With r²SCAN, we obtain for 4H-SiC (P63mc) doped with arsenic to 3.0×10²¹ cm⁻³ (6.25% of the carbon sites) (periodic array of neutral dopants, site beside 4 Si (hexagonal), at the undoped r2SCAN lattice, site symmetry 3m) (remark: not checked against measurements; another form is close in energy, and other methods may prefer it) a mean NN distance dNN of As of 2.193 angstrom, a shortest As nearest-neighbor distance of 2.191 angstrom, a length of the longest bond between arsenic and its nearest neighbours of 2.200 angstrom, a shift of As away from its nominal lattice site of 0.06 angstrom, an average bond length of the replaced host atom before doping of 1.886 angstrom and an average relative change in lattice parameter for an unconstrained cell of 1.587 %.